First-principles data

With r2SCAN, we obtain for ScTi2AlC [P4/mmm, no. 123] a shear modulus of 108 GPa, a Young's modulus of 258 GPa, a Poisson ratio of 0.19, a density of 3.82 g/cm³, a hydrostatic bulk modulus of 140 GPa and a universal anisotropy index of 0.13.

With r2SCAN, we obtain for Sc3Rh4Ga2 [P-3m1, no. 164] a shear modulus of 64.3 GPa, a Young's modulus of 168 GPa, a Poisson ratio of 0.30, a density of 8.11 g/cm³, a hydrostatic bulk modulus of 142 GPa and a universal anisotropy index of 0.23.